Computed values

LAK on r2SCAN geometries predicts that a Zn atom (neighbours O at 1.89 and 1.95 Å; nearest metal Ga at 3.13 Å; 1.92 Å from the defect) with the most spin in its sphere at an O vacancy (charge +1; the missing O was bonded to 2 In and 1 Zn; nearest metals Zn at 1.9 Å, In at 2.3 Å, In at 2.5 Å, Ga at 3.1 Å and Ga at 3.8 Å) in a-InGaZnO4 (low density, 5.24 g/cc) (remark: a learned potential made the glass; this form is never the stable one in HSE06) has a s contribution to the local spin moment in the PAW sphere of 0.124 electrons, a p-projected spin density integrated over the atomic PAW sphere of 0.066 electrons and a net spin of d character in the atom's projector augmented-wave sphere of -0.004 electrons.